{"compound": "Ba in place of Pb at the head-to-tail 90° domain wall on (101) in tetragonal PbTiO3", "system": "charge 0, defect at (0, 0, 0) of the non-polar parent's cell, one defect per 89 Å² of wall", "method": "r2SCAN on r2SCAN+rVV10 geometries", "remark": "not checked against measurements", "defect–wall interaction energy, with attraction counted as positive [eV]": 0.081, "magnitude of the energy change of the defect from one domain to the other [eV]": 0.000}